Computed values

According to r2SCAN-L, ordered Si0.5Ge0.125Sn0.375 [Cm] has a theoretical band gap of 0.00 eV.
According to HSE06, the (110) surface of ordered SrMg0.5Zn0.5 [P4/mmm] (d_slab = 5.5 Å) has a theoretical band gap of 0.00 eV.
According to HISS, Ti2CSb [R-3m] has a theoretical band gap of 0.00 eV.
At the vdW-DF-C09 level, Hg3As2Cl2 [P-1] shows a theoretical band gap of 0.96 eV.
According to r2SCAN, the V-Ni-Ga compound VNiGa [P6_3/mmc] has a theoretical band gap of 0.00 eV.
According to HSE06, the (100) surface of Mn-Ni compound MnNi5 [Cmmm] (d_slab = 3.5 Å) has a theoretical band gap of 0.00 eV.
At the PBEsol level, the Zr-Cu-Sn compound ZrCuSn [Pnma] shows a theoretical band gap of 0.00 eV.
According to HSE12, ordered CdSiSb1.5As0.5 [C2] has a theoretical band gap of 1.14 eV.
At the WC level, Mg6Hg3Se4S2Te3 [Cm] shows a theoretical band gap of 0.42 eV.
According to v2-sregTM, the (001) surface of Zr-Cd compound ZrCd [P4/nmm] (d_slab = 8.9 Å) has a theoretical band gap of 0.00 eV.
According to HSE06, the (10-10) surface of Sr-Mg-Al compound SrMgAl4 [P6/mmm] (d_slab = 16.1 Å) has a theoretical band gap of 0.00 eV.
At the HSE06 level, the (11-20) surface of Y-Sc-Au-Ga compound YScAu2Ga2 [P-3m1] (d_slab = 8.8 Å) shows a theoretical band gap of 0.00 eV.
According to HSE06, the Sr-Mg-Au-Al compound SrMg2Au4Al [R-3m] has a theoretical band gap of 0.00 eV.
According to HSE06, the (100) surface of MnCu2SiS4 [I-42m] (d_slab = 13.2 Å) has a theoretical band gap of 0.86 eV.
According to HSE06, the (010) surface of niobium titanium carbide Nb5TiC6 [C2/m] (d_slab = 9.4 Å) has a theoretical band gap of 0.00 eV.
At the HSE06 level, the (101) surface of copper gallium telluride CuGa2Te4 [I-42m] (d_slab = 15.5 Å) shows a theoretical band gap of 0.00 eV.